Calculated properties

Q: What does PBEsol ΔSCF on r2SCAN+rVV10 geometries give for a Cl atom (bonded to 3 Ru of the surface; one of 2 alike) of reacted SiMeCl3 (split into CH3ClSi (on O and Ru) and 2 × Cl (on Ru)) on Ru(0001), with a quarter layer of O in hcp hollows (2×2) (coverage 0.99 per nm²) (remark: not checked against measurements; other products may be lower)?
A: The core-level Cl 2p3/2 binding-energy shift (relative to Cl bonded to Si in gaseous SiMeCl3, after adding the adsorbate-free surface's work function) is -2.34 eV.

Q: What does r2SCAN ΔSCF on r2SCAN+rVV10 geometries give for a Cl atom (bonded to Mo, and to La of the surface) of intact adsorbed MoO2Cl2 on bare hexagonal La2O3(0001) (coverage 0.83 per nm²) (remark: not checked against measurements; a little less sure, as it converged slowly)?
A: The Cl 2p3/2 binding energy minus that of Cl bonded to Mo in gaseous MoO2Cl2 is -3.34 eV and the final-state relaxation contribution to the Cl 2p3/2 chemical shift from chlorine bonded to molybdenum in the free MoO2Cl2 molecule is -1.24 eV.

Task: estimate the PBEsol ΔSCF on r2SCAN+rVV10 geometries result for a Cl atom (bonded to Cl, and to Hf of the surface) of intact adsorbed Cl2 on monoclinic HfO2(001) after fluorination, with 7.6 F atoms/nm² in bridge sites (adsorbate coverage of 0.95 per nm²) (remark: not checked against measurements; one of several forms of this termination; the surface is metastable, as it has a lower form; less sure, as electrons probably drifted into a level that the hole pulls down).
Answer: Cl 2p3/2 BE shift (reference: Cl attached to Cl in Cl2 vapor) -1.14 eV

Task: estimate the PBEsol ΔSCF on r2SCAN+rVV10 geometries result for a Cl atom (bonded to Ta) of intact adsorbed TaCl5 on bare Co(0001) (coverage 1.19 per nm²) (remark: not checked against measurements; a charge-transfer final state, so the main line may lie higher).
Answer: ΔEB(Cl 2p3/2) + Φ(adsorbate-free surface), relative to the average over 5 Cl bonded to Ta in gaseous TaCl5 -3.04 eV

Task: estimate the r2SCAN ΔSCF on r2SCAN+rVV10 geometries result for a Cl atom (bonded to Ta; Cl-Ta 2.25 Å) of intact adsorbed TaCl5 on bare Si0.5Ge0.5(100) slab with surface dimers buckled in a p(2 × 2) pattern (adsorbate coverage of 0.82 per nm²) (remark: not checked against measurements; one random arrangement of the alloy; partly dissociated, with a bond stretched by over 18%; less sure, as electrons probably drifted into a level that the hole pulls down).
Answer: Cl 2p3/2 CLS relative to gas-phase TaCl5 (Cl bonded to Ta, averaged over 5 atoms) -1.28 eV and ΔEFS(Cl 2p3/2) relative to the mean over 5 Cl atoms bonded to Ta in gaseous TaCl5 -1.75 eV

Task: estimate the r2SCAN ΔSCF on r2SCAN+rVV10 geometries result for a Cl atom (in Cl3Hf; bonded to Hf; one of 2 alike) of reacted HfCl4 (split into Cl3Hf (on O and W) and Cl (on W)) on p(2×1)-O/W(110) (0.5 ML, threefold hollow) (adsorbate coverage of 0.88 per nm²) (remark: not checked against measurements; other products may be lower).
Answer: Cl 2p3/2 BE shift (after adding the work function of the surface without adsorbates, reference: Cl attached to Hf in HfCl4 vapor) -2.39 eV, Cl 2p3/2 BE shift, initial-state part (adsorbate-free surface WF added, reference: Cl bonded to Hf in gas-phase HfCl4) -0.39 eV and electronic relaxation part of the work-function-corrected chlorine 2p3/2 XPS shift vs. Cl attached to Hf in HfCl4 vapour (Φ of the adsorbate-free surface added) -2.00 eV

Task: estimate the r2SCAN ΔSCF on r2SCAN+rVV10 geometries result for a Cl atom (bonded to Ta) of intact adsorbed TaCl5 on clean (100) facet of the cubic polymorph of TaN (distorted structure) (adsorbate coverage of 0.65 per nm²) (remark: not checked against measurements; the thin slab distorts; the surface is metastable, as it has a lower form; the slab is probably too thin, so it may be 0.4 eV off; a charge-transfer final state, so the main line may lie higher).
Answer: ΔEB(Cl 2p3/2) + Φ(adsorbate-free surface), relative to the average over 5 Cl bonded to Ta in gaseous TaCl5 -4.96 eV and final-state (screening) part of the Cl 2p3/2 shift (relative to Cl bonded to Ta in gaseous TaCl5, a mean over 5 such atoms, after adding the adsorbate-free surface's work function) -1.68 eV

Task: estimate the PBEsol ΔSCF on r2SCAN+rVV10 geometries result for a Cl atom (bonded to Mo, and to Y of the surface; Cl-Mo 2.67 Å, Cl-surface Y 2.77 Å) of intact adsorbed MoO2Cl2 on bare (111) surface of cubic bixbyite Y2O3 (adsorbate coverage of 0.52 per nm²) (remark: not checked against measurements; partly dissociated, with a bond stretched by over 18%; at best metastable, as a reacted form is lower).
Answer: Cl 2p3/2 binding energy minus that of Cl bonded to Mo in gaseous MoO2Cl2 -3.13 eV

Q: What does r2SCAN ΔSCF on r2SCAN+rVV10 geometries give for a Cl atom (bonded to Al, and to Ge of the surface) of intact adsorbed AlCl3 on clean Ge(100)-p(2×2) with buckled dimers (adsorbate coverage of 0.78 per nm²) (remark: not checked against measurements)?
A: The Cl 2p3/2 binding energy minus that of Cl bonded to Al in gaseous AlCl3 is -2.43 eV, the Cl 2p3/2 BE shift, initial-state part (reference: Cl bonded to Al in gas-phase AlCl3) is 0.13 eV and the final-state relaxation contribution to the Cl 2p3/2 chemical shift from chlorine bonded to aluminum in the free AlCl3 molecule is -2.56 eV.

Q: What does PBEsol ΔSCF on r2SCAN+rVV10 geometries give for a Cl atom (bonded to Al of the surface) of the adsorbed product of the step SiCl4 → SiCl3* + Cl* on bare Al(111) (coverage 0.91 per nm²) (remark: not checked against measurements; the product may have lower forms)?
A: The Cl 2p3/2 BE shift (after adding the work function of the surface without adsorbates, reference: Cl attached to Si in SiCl4 vapor) is -4.49 eV.

Q: What does HSE06 ΔSCF on r2SCAN+rVV10 geometries give for a Cl atom (bonded to Ta; Cl-Ta 2.25 Å; one of 2 alike) of intact adsorbed TaCl5 on bare Si(100), with buckled dimers (p(2×2)) (coverage 0.85 per nm²) (remark: not checked against measurements; partly dissociated, with a bond stretched by over 18%; at best metastable, as a reacted form is lower; less sure, as electrons probably drifted into a level that the hole pulls down)?
A: The Cl 2p3/2 CLS relative to gas-phase TaCl5 (Cl bonded to Ta, averaged over 5 atoms) is -1.19 eV.

Q: What does r2SCAN ΔSCF on r2SCAN+rVV10 geometries give for a Cl atom (bonded to Al) of intact adsorbed AlCl3 on AlN(0001), with three F for every four top Al atoms (coverage 1.00 per nm²) (remark: not checked against measurements; the slab has an unscreened polarization field; partly dissociated, with a bond stretched by over 18%; at best metastable, as a reacted form is lower; a bond of the surface opens)?
A: The Cl 2p3/2 binding energy minus that of Cl bonded to Al in gaseous AlCl3 is -1.20 eV, the Cl 2p3/2 BE shift, initial-state part (reference: Cl bonded to Al in gas-phase AlCl3) is -0.30 eV and the final-state relaxation contribution to the Cl 2p3/2 chemical shift from chlorine bonded to aluminum in the free AlCl3 molecule is -0.90 eV.

Task: estimate the PBEsol ΔSCF on r2SCAN+rVV10 geometries result for a Cl atom (in Cl3Ta; bonded to Ta, and to Mo of the surface) of reacted TaCl5 (split into Cl3Ta (on Mo) and 2 × Cl (on Mo)) on bare Mo(110) (coverage 0.89 per nm²) (remark: not checked against measurements; other products may be lower).
Answer: ΔEB(Cl 2p3/2) + Φ(adsorbate-free surface), relative to the average over 5 Cl bonded to Ta in gaseous TaCl5 -1.85 eV

Q: What does PBEsol ΔSCF on r2SCAN+rVV10 geometries give for a Cl atom (bonded to Cl, and to O of the surface) of intact adsorbed Cl2 on hydroxylated wurtzite ZnO(0001), with 5.6 bridging OH per nm² (coverage 0.92 per nm²) (remark: not checked against measurements; the slab has an unscreened polarization field; partly dissociated, with a bond stretched by over 18%; at best metastable, as a reacted form is lower; a bond of the surface opens; less sure, as electrons probably drifted into a level that the hole pulls down)?
A: The Cl 2p3/2 BE shift (reference: Cl attached to Cl in Cl2 vapor) is -4.41 eV.

Q: What does RPBE ΔSCF on r2SCAN+rVV10 geometries give for a Cl atom (bonded to Si, and to Ti of the surface; Cl-Si 2.35 Å, Cl-surface Ti 2.52 Å; one of 2 alike) of intact adsorbed SiMeCl3 on bare TiN (100) substrate (adsorbate coverage of 0.86 per nm²) (remark: not checked against measurements; at best metastable, as a reacted form is lower)?
A: The core-level Cl 2p3/2 binding-energy shift (relative to Cl bonded to Si in gaseous SiMeCl3, after adding the adsorbate-free surface's work function) is -4.07 eV.

Q: What does HSE06 ΔSCF on r2SCAN+rVV10 geometries give for a Cl atom (bonded to Cl) of intact adsorbed Cl2 on bare GaN(10-10) (coverage 1.01 per nm²) (remark: not checked against measurements; at best metastable, as a reacted form is lower; less sure, as electrons probably drifted into a level that the hole pulls down)?
A: The Cl 2p3/2 BE shift (reference: Cl attached to Cl in Cl2 vapor) is -5.37 eV.

Q: What does PBEsol ΔSCF on r2SCAN+rVV10 geometries give for a Cl atom (bonded to Si, and to Si of the surface; Cl-Si 2.18 Å, Cl-surface Si 2.19 Å; one of 2 alike) of intact adsorbed Si2Cl6 on pristine β-Si3N4(0001) (adsorbate coverage of 0.67 per nm²) (remark: not checked against measurements; the surface is metastable, as it has a lower form; partly dissociated, with a bond stretched by over 18%; at best metastable, as a reacted form is lower)?
A: The Cl 2p3/2 binding energy minus that of Cl bonded to Si in gaseous Si2Cl6 is -0.50 eV.

Q: What does RPBE ΔSCF on r2SCAN+rVV10 geometries give for a Cl atom (bonded to 3 Pt of the surface) of the adsorbed product of the step MoOCl4 → MoOCl3* + Cl* on uncovered (111) face of platinum (adsorbate coverage of 0.94 per nm²) (remark: not checked against measurements; the program warned about the relaxation's electronic state; the product may have lower forms)?
A: The Cl 2p3/2 BE shift (after adding the work function of the surface without adsorbates, reference: Cl attached to Mo in MoOCl4 vapor) is -1.66 eV.

Q: What does r2SCAN ΔSCF on r2SCAN+rVV10 geometries give for a Cl atom (in Cl4Ta; bonded to Ta, and to 2 Ta of the surface; one of 2 alike) of the adsorbed product of the step TaCl5 → TaCl4* + Cl* on uncovered (110) face of tantalum (adsorbate coverage of 0.81 per nm²) (remark: not checked against measurements; the product may have lower forms)?
A: The ΔEB(Cl 2p3/2) + Φ(adsorbate-free surface), relative to the average over 5 Cl bonded to Ta in gaseous TaCl5 is -1.37 eV, the initial-state part of the Cl 2p3/2 shift (relative to Cl bonded to Ta in gaseous TaCl5, a mean over 5 such atoms, after adding the adsorbate-free surface's work function) is 1.03 eV and the final-state (screening) part of the Cl 2p3/2 shift (relative to Cl bonded to Ta in gaseous TaCl5, a mean over 5 such atoms, after adding the adsorbate-free surface's work function) is -2.40 eV.

Q: What does RPBE ΔSCF on r2SCAN+rVV10 geometries give for a Cl atom (bonded to Al) of intact adsorbed AlMeCl2 on Ir(111)-(2×2) with 0.25 ML of O in fcc sites (adsorbate coverage of 0.98 per nm²) (remark: not checked against measurements; at best metastable, as a reacted form is lower)?
A: The core-level Cl 2p3/2 binding-energy shift (relative to Cl bonded to Al in gaseous AlMeCl2, after adding the adsorbate-free surface's work function) is -2.22 eV.

Q: What does HSE06 ΔSCF on r2SCAN+rVV10 geometries give for a Cl atom (bonded to Sn, and to Al of the surface) of intact adsorbed SnCl4 on clean α-Al2O3(0001) (adsorbate coverage of 0.73 per nm²) (remark: not checked against measurements; partly dissociated, with a bond stretched by over 18%; at best metastable, as a reacted form is lower)?
A: The Cl 2p3/2 binding energy minus that of Cl bonded to Sn in gaseous SnCl4 is -1.99 eV.

Q: What does PBEsol ΔSCF on r2SCAN+rVV10 geometries give for a Cl atom (in Cl3W; bonded to W, and to 2 Rh of the surface) of the adsorbed product of the step WCl4* → WCl3* + Cl* (earlier: WCl5 dissociates at its bond to Cl) on uncovered (111) face of rhodium (adsorbate coverage of 1.01 per nm²) (remark: not checked against measurements; the product may have lower forms)?
A: The Cl 2p3/2 BE shift (after adding the work function of the surface without adsorbates, reference: Cl attached to H in HCl vapor) is -3.15 eV.

Task: estimate the PBEsol ΔSCF on r2SCAN+rVV10 geometries result for a Cl atom (bonded to In of the surface) of reacted HfCl4 (split into Cl3Hf (on In and O) and Cl (on In)) on hydroxylated bixbyite In2O3(111) substrate with 3.4 × 10¹⁴ bridging OH groups/cm² (adsorbate coverage of 0.56 per nm²) (remark: not checked against measurements; other products may be lower).
Answer: Cl 2p3/2 binding energy minus that of Cl bonded to Hf in gaseous HfCl4 -4.04 eV

Task: estimate the PBEsol ΔSCF on r2SCAN+rVV10 geometries result for a Cl atom (in AlCl2; bonded to Al; one of 2 alike) of reacted AlMeCl2 (split into AlCl2 (on Co) and CH3 (on Si)) on uncovered (111) face of CoSi2 with a terminal silicon–cobalt–silicon trilayer (adsorbate coverage of 0.91 per nm²) (remark: not checked against measurements; other products may be lower).
Answer: core-level Cl 2p3/2 binding-energy shift (relative to Cl bonded to Al in gaseous AlMeCl2, after adding the adsorbate-free surface's work function) -2.36 eV

Task: estimate the PBEsol ΔSCF on r2SCAN+rVV10 geometries result for a Cl atom (in ClO2W; bonded to W) of reacted WO2Cl2 (split into ClO2W (on Cu) and Cl (on Cu)) on bare Cu(111) (coverage 1.14 per nm²) (remark: not checked against measurements; other products may be lower).
Answer: Cl 2p3/2 BE shift (after adding the work function of the surface without adsorbates, reference: Cl attached to W in WO2Cl2 vapor) -2.97 eV

Q: What does RPBE ΔSCF on r2SCAN+rVV10 geometries give for a Cl atom (bonded to Al and 2 Ru of the surface; one of 2 alike) of reacted NbCl5 (split into Cl3Nb (on Al and Ru) and 2 × Cl (on Al and Ru)) on bare RuAl (110) substrate (adsorbate coverage of 1.00 per nm²) (remark: not checked against measurements; other products may be lower)?
A: The ΔEB(Cl 2p3/2) + Φ(adsorbate-free surface), relative to the average over 5 Cl bonded to Nb in gaseous NbCl5 is -2.28 eV.

Task: estimate the RPBE ΔSCF on r2SCAN+rVV10 geometries result for a Cl atom (in Cl3Si; bonded to Si, and to Pd of the surface) of reacted Si2Cl6 (split into Cl3Si (on Pd), 2 × Cl (on Pd) and ClSi (on Pd)) on uncovered (111) face of palladium (adsorbate coverage of 0.95 per nm²) (remark: not checked against measurements; other products may be lower).
Answer: Cl 2p3/2 BE shift (after adding the work function of the surface without adsorbates, reference: Cl attached to Si in Si2Cl6 vapor) -3.03 eV

Q: What does PBEsol ΔSCF on r2SCAN+rVV10 geometries give for a Cl atom (bonded to Si; accepting 2 H bonds from O; Cl-Si 2.25 Å) of intact adsorbed SiH2Cl2 on hydroxylated MgO(111), with 13.1 bridging OH per nm² (coverage 1.09 per nm²) (remark: not checked against measurements; at best metastable, as a reacted form is lower; a bond of the surface opens)?
A: The Cl 2p3/2 binding energy minus that of Cl bonded to Si in gaseous SiH2Cl2 is -4.81 eV.